Crystal; Symmetry; Case; Theory; Remark; Result
Ca2Pt4AuGa3; #115; 197Au Mössbauer spectrum; r²SCAN; -; "quadrupole splitting (Au) -0.33 mm/s; field gradient Vzz (Au) -3.09 ×10²¹ V/m²; field gradient's asymmetry (Au) 0.00"
Sc3Mg3Pt2; #189; -; r²SCAN; -; "field gradient Vzz (Pt) 23.5 ×10²¹ V/m²; field gradient's asymmetry (Pt) 0.00"
VPd6Au5; #71; -; r²SCAN; -; "electrons per atom (filled shells, V 3d) 3.6; band centre from the Fermi level (filled shells, V 3d) -1.80 eV; electrons per atom (filled shells, Pd 4d) 9.4; band centre from the Fermi level (filled shells, Pd 4d) -2.38 eV; electrons per atom (filled shells, Au 5d) 9.7; band centre from the Fermi level (filled shells, Au 5d) -4.19 eV"
tetragonal HfSiS(001) deposited on cubic Bi4Si3O12(100); -; -; r2SCAN+rVV10; -; interface dipole 0.27 eV
Cu2AuZn2; #12; 197Au Mössbauer spectrum; r²SCAN; -; "quadrupole splitting (Au) -1.31 mm/s; field gradient Vzz (Au) -12.2 ×10²¹ V/m²; field gradient's asymmetry (Au) 0.21"
ilmenite ZnSnO3; -; aluminum replacing zinc (Al(Zn)), under the most favorable growth conditions for the defect; r2SCAN with HSE06 band edges; further charges may be stable; formation energy with Fermi level in mid gap -0.74 eV
YVO3; #14; -; r2SCAN+U; -; elastic constant (C46) 2.2 GPa
alpha-SnS; #62; sulfur vacancy (V(S)); HSE06; further charges may be stable; "transition level above valence band (+2/0) 0.53 eV; transition level below conduction band (+2/0) 0.65 eV; transition level above valence band (0/-2) 1.14 eV; transition level below conduction band (0/-2) 0.04 eV"
Ba2SrO3; #71; strontium interstitial (Sr(i)), under the most favorable growth conditions for the defect; r2SCAN with HSE06 band edges; further charges may be stable; formation energy with Fermi level in mid gap 1.73 eV
Pt2Zn13; #2; -; r²SCAN; -; "field gradient Vzz (Pt) 6.45 ×10²¹ V/m²; field gradient's asymmetry (Pt) 0.85"
pyrite-type OsSe2; -; 189Os Mössbauer spectrum; r²SCAN; -; "quadrupole coupling (Os) -7.04 mm/s; field gradient Vzz (Os) -9.88 ×10²¹ V/m²; field gradient's asymmetry (Os) 0.00"
CuAuS; Cmcm; 197Au Mössbauer spectrum; r²SCAN; -; "quadrupole splitting (Au) -4.47 mm/s; field gradient Vzz (Au) -42.1 ×10²¹ V/m²; field gradient's asymmetry (Au) 0.12"
AuIn3Ga3Ge2; #189; 197Au Mössbauer spectrum; r²SCAN; -; quadrupole splitting (Au) 0.05 mm/s
K2AuH3; C2/c; 197Au Mössbauer spectrum; r²SCAN; -; "quadrupole splitting (Au) 8.73 mm/s; field gradient Vzz (Au) 78.3 ×10²¹ V/m²; field gradient's asymmetry (Au) 0.56"
SrCoO2Br; Cmcm; -; r2SCAN+SOC; -; "magnetic anisotropy constant 0.016 MJ/m³; magnetic anisotropy energy 0.0096 meV per magnetic atom"
Sr2Cu3AuAl4; #115; -; r²SCAN; -; "quadrupole coupling size (Au) 29.8 MHz; highest NQR line (Au) 14.9 MHz"
Cu2CdGeSe2S2; #42; -; r²SCAN; -; hole polaron mass 0.93 m_e
Rh2Pt9Zn; #123; -; r²SCAN; -; Curie Weiss temperature 75 K
Ti6Fe5Ge; #71; -; r2SCAN+SOC; -; "magnetic anisotropy constant 0.039 MJ/m³; magnetic anisotropy energy 0.0081 meV per magnetic atom"
ScSnSe3; #36; n-type carriers; HSE06+SOC; -; "Seebeck coefficient at 600 K (doping 1e+18 per cm³) 4 μV/K; Seebeck coefficient at 600 K (doping 1e+19 per cm³) 4 μV/K"
cubic InP(100)/tetragonal ZnSnAs2(100), lattice match 2; -; -; r2SCAN+rVV10; not checked against measurements; "valence offset (film less substrate) -0.48 eV; conduction offset (film less substrate) 0.29 eV"
Mg3Ir2In; #65; 193Ir Mössbauer spectrum; r²SCAN; -; "quadrupole splitting (Ir) 2.01 mm/s; field gradient Vzz (Ir) 12.7 ×10²¹ V/m²; field gradient's asymmetry (Ir) 0.37"
HfCo5; #65; -; r2SCAN+SOC; -; "magnetic anisotropy constant 0.48 MJ/m³; magnetic anisotropy energy 0.044 meV per magnetic atom; magnetic anisotropy field 1.1 T; magnetic hardness parameter 0.70; bound on the energy product 244 kJ/m³"
BaMgSnSb2; #36; n-type carriers; HSE06+SOC; -; Seebeck coefficient at 300 K (doping 1e+18 per cm³) -3 μV/K
BaIr2Ga2B; #123; -; r²SCAN; -; "quadrupole coupling size (Ir) 410 MHz; highest NQR line (Ir) 206 MHz"
Cu4TiS4; #121; -; GW (G₀W₀@r2SCAN); -; "theoretical least direct gap 2.57 eV; quasiparticle weight at valence top 0.70; quasiparticle weight at conduction bottom 0.71; theoretical band gap with spin-orbit coupling 2.29 eV; theoretical least direct gap with spin-orbit coupling 2.53 eV"
Ba5In4Te4S7; #44; valence-band holes; HSE06+SOC; -; "Seebeck coefficient at 600 K (doping 1e+18 per cm³) 530 μV/K; Seebeck coefficient at 600 K (doping 1e+19 per cm³) 332 μV/K; Seebeck coefficient at 600 K (doping 1e+20 per cm³) 141 μV/K; Seebeck coefficient at 600 K (doping 1e+21 per cm³) 36 μV/K"
RbYTe2; #194; -; r2SCAN+SOC; -; undoped Seebeck coefficient with scattering by density of states (600 K) 490 μV/K
NbNi2Ir; #59; 193Ir Mössbauer spectrum; r²SCAN; -; "quadrupole splitting (Ir) 2.57 mm/s; field gradient Vzz (Ir) 16.4 ×10²¹ V/m²; field gradient's asymmetry (Ir) 0.28"
MoPt; #51; -; PBE0; -; formation energy -0.36 eV/atom
Mg2GeSiN4; #31; oxygen replacing nitrogen (O(N)), lattice site 2a (0 0.64 0.65), growth environment most favourable for its incorporation; r2SCAN with HSE06 band edges; -; formation energy with Fermi level at valence band top (charge +1) -0.60 eV
Pd2RuO6; #136; -; r²SCAN; -; Curie Weiss temperature 11 K